Experiment gives PbS (Fm-3m) a hole mass of 0.1 m_e (halite, density-of-states). r²SCAN+rVV10 gives B1 PbS a density-of-states mass of conduction electrons of 0.45 m₀, a 300 K effective density of conduction-band states N$_{C}$ of 7.5e+18 cm^-3, an energy separation to the next conduction band of 1.50 eV, a hole effective mass of 0.16 m₀, a hole density-of-states effective mass of 0.39 m₀ and an effective density of states in the valence band at 300 K of 6e+18 cm^-3.